Calculations on Cu2NiHf(201) surface (Pmmn) (non-spin-polarized) with DFT-r2SCAN yield a workfunction of 4.33 eV.

With DFT-r2SCAN, we obtain for AlRu2Ge2(001) surface (I4/mmm) a workfunction of 4.61 eV.